Simulation summary

Calculations on the reaction (O)2Ti(NMe2)2* + H2O → (O)2Ti(NMe2)(OH)* + HNMe2 (co-reactant's ligand exchange; following O-H* + Ti(NMe2)4 → O-Ti(NMe2)3* + HNMe2 and then O-H* + O-Ti(NMe2)3* → (O)2Ti(NMe2)2* + HNMe2; the grafted Ti is bonded to two O of the surface) on hydroxylated (001) surface of anatase TiO2, bearing 4.7 terminal OH groups per square nanometre (in-plane supercell area 1.28 nm²) with transition-state theory on HSE06-D3(BJ)//r²SCAN+rVV10 (remark: r2SCAN+rVV10 missed its lab check on barriers; other bonds change too; the starting fragment isn't quite the equation's) yield a log10(k/s⁻¹) from the adsorbed state at 100 °C of 1.1, a log10(k/s⁻¹) from the adsorbed state at 200 °C of 3.4, a log10(k/s⁻¹) from the adsorbed state at 300 °C of 4.9 and a log10(k/s⁻¹) from the adsorbed state at 400 °C of 6.0. Calculations on the ligand transfer F* + HfCl4 → Cl* + HfFCl3, which hands Cl to a top Zn atom (originally bonded to 4 F and 1 O) on fluorinated hexagonal wurtzite (P6_3mc) ZnO(10-10) with 11.9 F/nm² (1.34 nm² slab cell) with transition-state theory on r²SCAN+rVV10 (remark: this method missed its lab check on barriers; a higher saddle may lie on the way; the products lie above the transition state; the saddle may be that of another motion; the surface is metastable, as it has a lower form) yield a log10(k/s⁻¹) from the adsorbed state at 150 °C of 7.7, a log10(k/s⁻¹) from the adsorbed state at 250 °C of 8.7 and a log10(k/s⁻¹) from the adsorbed state at 350 °C of 9.3.